First-principles data

[r²SCAN] monoclinic TiIr₂ (space group C2/m, No. 12): N(E) within ~0.4 eV of E_F = 0.560 states/eV per atom
[vdW-DF2] monoclinic Ni₂GaSnAl (space group P2/m, No. 10), periodic 1/1 multilayer: N(E) within ~0.4 eV of E_F = 0.269 states/eV per atom
[rVV10] monoclinic ZrSnSSe₃ (space group Cm, No. 8): N(E) within ~0.4 eV of E_F = 0.334 states/eV per atom
[LDA] AgHgAlGaO4 (space group P3m1), 1 + 1 superlattice: N(E) within ~0.4 eV of E_F = 0.297 states/eV per atom